First-principles data

PBEsol gives SrY2S3 (P-3m1) (P-3m1 order with 17% unlike pairs) a density of states within about 0.4 eV of the Fermi level of 0.330 states/eV per atom and an energy relative to the P-3m1 order with 33% unlike pairs of 7.454 meV/atom.
B1WC predicts that Au2SiSe3 (Cmc21) has a calculated band gap of 2.15 eV.
rVV10 predicts that C6H10O6 (C2) (at 2 GPa) (remark: doubtful) has a mean electron effective mass of 6.78 electron masses.
PBEsol predicts that TiWO5 (Amm2) (-1% biaxial strain in the (010) plane) has a density of states within about 0.2 eV of the Fermi level of 0.103 states/eV per atom, an energy relative to the unstrained cell of 4.199 meV/atom and a mean in-plane stress, positive in tension of -4.887 GPa.
PET-MAD-S 1.6+D3(BJ) (machine-learned potential) predicts that Ga2Zn2S2Se3 (P-3m1) has a bulk modulus of 45 GPa.
r2SCAN+SOC predicts that NbCaS3 (Pm-3m) has a density of states within about 0.2 eV of the Fermi level of 0.275 states/eV per atom.
HSE06 gives RhCa2O4 (I4/mmm) a net magnetic moment of 0.14 μB per atom.
HSE06 predicts that Rh2NpGe2 (I4/mmm) (+1.5% biaxial strain parallel to (110)) has a calculated band gap of 0.00 eV.
AM05+U predicts that neptunium(III) chloride (P63/m) has a net magnetic moment of 1.00 μB per atom.
PET-MAD-S 1.6 (machine-learned potential) gives SnGe4Se2Te3 (R3m) (remark: doubtful: it relaxed to a cell whose proportions differ from the given one's by over 8%) a shear modulus (Hill average) of 21.62 GPa, a Young's modulus (Hill average) of 51.98 GPa, an elastic constant C11 of 76.91 GPa, an elastic constant C12 of 18.02 GPa, an elastic constant C13 of 20.11 GPa and an elastic constant C33 of 26.45 GPa.
SevenNet-0 (machine-learned potential) predicts that Nb4NaK3O12 (Im-3m) has a volume of 13.2 Å³ per atom.
SG4 predicts that zinc monosulfide (P3m1) has a mean electron effective mass of 0.16 electron masses. Experiment gives ZnS (phase not stated) an electron mass of 0.28 m_e (300 K).